DFT results

At the r²SCAN level, Pd7Ga2Sn (#139) shows a resistivity–mean free path product along the worst axis of 21.3 ×10⁻¹⁶ Ω m². According to r²SCAN, Na3Bi(BO3)(PO4) (#11) has a per-atom electron population of the occupied P(3p) states of 1.1, a P 3p-band center vs. VBM (occupied states) of -5.29 eV, a per-atom electron population of the occupied O(2p) states of 5.1 and an O 2p-band center vs. VBM (occupied states) of -2.74 eV. At the r²SCAN level, La2RhAuZn (#11) shows a mean Bader effective charge QB of La of 1.38 e, a mean Bader effective charge QB of Rh of -1.31 e, a mean Bader effective charge QB of Au of -1.42 e and a mean Bader effective charge QB of Zn of -0.03 e. According to r2SCAN shifted to the HSE06 gap, AgSnVO5 (#15) has a refractive index at 589 nm for light polarized at 41° to a of 2.10, an index of refraction at 589 nm for light polarized 17° from the c-axis of 2.13 and a n (E ∥ b, λ = 589 nm) of 2.21.